Computed values

## TiN/HfO$_2$ (1.8 nm)/SiO$_2$ (0.74 nm) with 1 N in the oxygen plane
VASP (PBE) results
gate voltage at threshold: -0.325 V
areal carrier density in the channel: 16.2 10¹²/cm²
metal gate EWF: 3.88 eV